First-principles data

[harmonic transition-state theory on r2SCAN+rVV10//rev-vdW-DF2] reaction H2* → 2 H* on Ru(0001) precovered with 1.9 dmpd per nm², 1.59 nm² cell, dmpd: 2,4-dimethylpentadienyl (remark: the same calculation in rev-vdW-DF2 missed its lab check on clean surfaces' barriers): log10 of the backward rate constant in s⁻¹ (300 °C, per site at unit coverages) = 6.8, log10 of the reaction probability per collision from the gas (300 °C, if the layer doesn't block it) = 0.0
[r2SCAN meta-GGA] a-In–Ga–Zn–O with cation ratio In:Ga:Zn = 1:1:4, H atom (of a hydroxyl; nearest O at 0.984 and 1.90 Å; its O has Zn at 1.99 Å (which has 4 O), Zn at 2.04 Å (5 O), Zn at 2.14 Å (5 O)) at interstitial H (charge +1; as a hydroxyl; nearest metals Zn at 2.3 Å, Zn at 2.4 Å, Zn at 2.4 Å, Zn at 2.6 Å and Zn at 2.7 Å) (remark: such values missed their lab check, which had only other elements; a learned potential made the glass; includes a lasting rearrangement of the glass): quadrupole coupling C_Q of ²H = 0.237 MHz, field-gradient asymmetry η = 0.06
[RPBE//r2SCAN+rVV10] H-adsorbed NiAl(110) (θ = 26.0 H/nm², initially adsorbate-free surface), removal of one surface atom as AlH3(g), 0.92 nm² slab cell (remark: not checked against measurements; a rebuilt layer, which a real surface needn't reach; an upper bound): removal energy (at the easiest site found, with any ligands taken from the surface) = 0.66 eV
[DFT-LDA] polar orthorhombic (Pca21) HfO2 with Nd on 6.25% of the cation sites and compensating vacancies on 1.56% of the O sites, (001) film at -2% biaxial strain, one quasi-random Hf30Nd2O63 cell (remark: not checked against measurements): lattice constant a = 5.102 Å, lattice constant b = 4.900 Å, lattice constant c = 5.109 Å
[r2SCAN meta-GGA] Cl at the coincidence interface of Cu(111) with Ta-terminated trigonal Ta2N(0001), one solute atom per 0.72 nm², matched at 13:9 surface cells, rotated by 13.9°, Ta2N strained by -1.2% and -1.2% (remark: this method missed its lab check; an idealized interface, with no sites tried inside the Ta2N; the conductor would break within itself first): Rice-Wang change in the work of separation per solute atom (negative if embrittling) (solute on the Cu fracture surface) = -3.48 eV, change in the work of separation per area (solute on the Cu fracture surface) = -0.77 J/m²
[r2SCAN+rVV10] P21/c HfO2 co-doped with 3.12% Sc on the cation sublattice and 1.56% H on the anion sublattice, 0 GPa, Hf31ScO63H quasirandom supercell, single configuration: density = 9.987 g/cm³, effective polar phonon frequency = 352 cm-1
[r2SCAN+rVV10] initially bare InP(110), after adsorbing 5.4 H per nm², removal of one surface atom as PH3(g), 1.47 nm² cell (remark: not checked against measurements; an upper bound): removal energy (at the easiest site found, with any ligands taken from the surface) = 1.59 eV
[PBE0-D3(BJ)//ωB97X-D3(BJ)] the gas-phase dissociative ionization e⁻ + TiCl3I → TiCl3 + I⁺ + 2 e⁻ (remark: not checked against measurements; includes a large, rough spin-orbit shift): thermochemical threshold energy at 0 K = 12.74 eV
[PBEsol on r2SCAN geometries] iridium interstitial in hydrogenated SiCN glass, 39 at.% hydrogen, most stable site in each amorphous cell, cell-averaged (remark: not checked against measurements; the glass is a bond-switching model; inside a band): transition level above valence band (+3/+1) = -0.48 eV
[HSE06 on r2SCAN geometries] a-In–Ga–Zn–O with cation ratio In:Ga:Zn = 2:3:1, O atom (bonded to 2 Ga and 1 Zn; 3.95 Å from the defect) at interstitial H (charge -1; as H on metal; nearest metals Ga at 1.6 Å, Zn at 1.7 Å, Ga at 2.5 Å, Ga at 3.0 Å and In at 3.0 Å) (remark: such values missed their lab check; a learned potential made the glass; usually not the lowest form at this charge; includes a lasting rearrangement of the glass): quadrupole coupling C_Q of ¹⁷O = 5.73 MHz
[r2SCAN meta-GGA] Sn segregated to the coincidence interface between Cu(111) and N-terminated wurtzite AlN(000-1), substitutional at the most loosely packed Cu site, 0.72 nm² per solute, 13:9 supercell matching, rotation 13.9°, in-plane strain in AlN of -2.2% and -2.2% (remark: not checked against measurements; an idealized interface, with no sites tried inside the AlN): segregation energy from a substitutional site in bulk Cu (negative if bound) = -0.79 eV
[scalar-relativistic ωB97M-V] isolated Ar⁰–K⁰ atom pair, lowest-lying state found, measured from the free-atom dissociation limit (remark: not checked against measurements): interaction energy (0.15 Å apart) = 11832.2 eV, interaction energy (0.2 Å apart) = 6802.2 eV, interaction energy (0.25 Å apart) = 4359.7 eV, interaction energy (0.3 Å apart) = 2973.3 eV, interaction energy (0.35 Å apart) = 2047.0 eV, interaction energy (0.4 Å apart) = 1456.8 eV
[optB88-vdW//rev-vdW-DF2] elementary step CH3C(O)CHC(CH2)O* + * → CH2C(O)CHC(CH2)O* + H* on Mo(321) (remark: not checked against measurements): reaction energy (each species adsorbed separately) = -0.36 eV
[scalar-relativistic r2SCAN] an isolated pair of neutral W and Re atoms, lowest electronic state found, positive if the Re end is positive: dipole moment (0.45 Å apart) = -0.47 D, dipole moment (0.5 Å apart) = -0.46 D, dipole moment (0.6 Å apart) = -0.53 D, dipole moment (0.7 Å apart) = -3.77 D, dipole moment (0.8 Å apart) = -1.27 D, dipole moment (0.9 Å apart) = -0.40 D
[PBEsol on r2SCAN geometries] TiN(001)/a-Al2O3/TiN(001) stack with 5.2 extra O atoms per nm², model's 4 Al atoms bonded to five O and one N in the amorphous Al2O3 in a stack (remark: atoms' shifts narrowly missed their lab check; one small model of the interface; the stack has a lower, rebuilt form; the shift's zero is unsure by a few tenths of an eV; the frozen core made Al's shifts 12% off in test molecules): mean initial-state Al 2p binding-energy shift (relative to the mean line 3 to 5.5 Å from the metal in the amorphous Al2O3) = 0.29 eV, lowest initial-state Al 2p binding-energy shift (relative to the mean line 3 to 5.5 Å from the metal in the amorphous Al2O3) = 0.10 eV, highest initial-state Al 2p binding-energy shift (relative to the mean line 3 to 5.5 Å from the metal in the amorphous Al2O3) = 0.47 eV
[B2GP-PLYP-D3(BJ)//ωB97X-D3(BJ)] the gas-phase dissociative ionization e⁻ + SiH3(CF3) → SiH2(CF3)⁺ (rearranged) + H + 2 e⁻ (remark: not checked against measurements): thermochemical threshold energy at 0 K = 10.50 eV
[transition-state theory on r2SCAN+rVV10] amorphous SiO2 with 4.1 OH per nm², carrying the product of O-H* + Mo(PhEt)2 → O-Mo(PhEt)(PhEt·H)*, reaction Mo(PhEt)(PhEt·H)* + H2 → Mo(PhEt·H)(H2)* + PhEt (with the co-reactant's H-H bond parted), 1.45 nm² surface unit cell, gas-phase pressure of 10 Pa (remark: not checked against measurements; a lower path may exist; a structure isn't fully relaxed; one patch of a glass that a learned potential made; the adsorbed product is no minimum; the precursor's own reaction is doubtful; the slab has a lower form; with estimated vibrations): log10 of the net rate per site in s⁻¹, ignoring competing reactions (150 °C) = -17.4, log10 of the net rate per site in s⁻¹, ignoring competing reactions (250 °C) = -12.6, log10 of the net rate per site in s⁻¹, ignoring competing reactions (350 °C) = -9.3, log10 of the net rate per site in s⁻¹, ignoring competing reactions (450 °C) = -7.0
[a collision-limit estimate on ωB97M(2)//PBE0-D3(BJ)] gas-phase reaction Ru(dmae)2 → Ru(dmae) + dmae, dmae: 2-dimethylaminoethoxo (remark: not checked against measurements; a ground state's spin is unsure): log10 of an upper bound on the high-pressure rate constant in s⁻¹ (200 °C) = -35.8, log10 of an upper bound on the high-pressure rate constant in s⁻¹ (300 °C) = -25.8, log10 of an upper bound on the high-pressure rate constant in s⁻¹ (400 °C) = -18.8
[DFT (PBEsol)] β-Si3N4(0001) (NH2: 6.0 nm⁻², NH: 6.0 nm⁻²), band of the N-H stretch of weakly hydrogen-bonded NH bonded to two Si (2 modes per cell) at the reacting site before the step N-H* + Si(nPr)Cl3 → N-Si(nPr)Cl2* + HCl, 1.5 nm² per periodic cell: mean length of the stretching bonds = 1.040 Å
[PBEsol (partly with r2SCAN force constants) + T-matrix and Boltzmann transport] monoclinic HfO2 (P21/c), interstitial Fe, charge +3, 3 unpaired electrons, no free-carrier scattering, 1e20 defects/cm³, 300 K, relaxation-time approximation (remark: the same calculation in r2SCAN missed its lab check on dopants that give free carriers; the defect's scattering is probably a little low; leaves out scattering by the defect's spin or reorientation; the host's anharmonic force constants fit less well than usual): phonon frequency (below which 50% of the heat is carried) = 2.0 THz, phonon mean free path (below which 50% of the heat is carried) = 40 nm
[ωB97M-V without VV10//ωB97X-D3(BJ)] gaseous WS, name: tungsten monosulfide (remark: not checked against measurements; a ground state's spin is unsure): mean static electronic polarizability = 13.8 Å³
[B3LYP-D4/C-PCM] Si(NH2)3-N(SiH3)2 (silicon nitride cluster model) + NH3 in water at the first intermediate of Si-N cleavage, 3 further explicit waters, etchant at 1 mol/L, associative path; at this point: adduct: Si-N distance (bond to the leaving group) = 1.826 Å, Si-O distance (new bond) = 1.658 Å, angle between the new bond and the bond to the leaving group = 94 degrees
[r2SCAN meta-GGA] InGaZnO4 (amorphous), In atom (bonded to 6 O; 2.65 Å from the defect) at an O vacancy holding two H (charge +2; as one H on metal and a hydroxyl; the missing O was bonded to 3 In and 1 Zn; nearest metals In at 1.8 Å, Zn at 2.0 Å, In at 2.4 Å, In at 2.6 Å and Ga at 3.5 Å) (remark: not checked against measurements; a learned potential made the glass; includes a lasting rearrangement of the glass; without the cell's charged background, about 0.2 eV higher per unit of positive charge; with the core hole its sign may differ): initial-state In 1s binding-energy shift (relative to its element's mean in the defect-free film) = 0.23 eV, initial-state In 1s binding-energy shift (relative to the same atom without the defect) = 0.18 eV
[DD-PBE0 on HSE06 geometries] baddeleyite (zirconia), defect pair of N incorporated on the O sublattice and an O vacancy, charge 0, spin 1/2, on the O site with 4 Zr at a mean 2.21 Å and the O site with 3 Zr at a mean 2.09 Å, about C1 symmetry, nucleus: Zr with 6 O at 2.08 to 2.28 Å and 1 N at 2.21 Å, 6.23 Å from the atom with the most spin: net spin on the atom (in its Voronoi cell) = 0.009 electrons